Within r²SCAN, orthorhombic TiCoNiRh intermetallic (Pmmm) is found to have a spectral reflectance R(λ) at 450 nm of 67 %, a spectral reflectance R(λ) at 550 nm of 66 %, a spectral reflectance R(λ) at 633 nm of 65 % and a spectral reflectance R(λ) at 650 nm of 65 %.
monoclinic MgNbF<sub>6</sub> (magnesium niobium fluoride) (C2/m) was studied in r²SCAN, where its mass density equals 3.32 g/cm³.
Within r²SCAN+rVV10, triclinic C<sub>18</sub>H<sub>13</sub>BrS (P-1) is found to have a formation enthalpy of 0.0 eV/atom.
orthorhombic C<sub>3</sub>H<sub>8</sub>MgN<sub>2</sub>O<sub>6</sub> (P2<sub>1</sub>2<sub>1</sub>2<sub>1</sub>) was studied in HSE, where its calculated direct band gap equals 6.85 eV and its calculated band-gap energy (incl. SOC) equals 6.82 eV.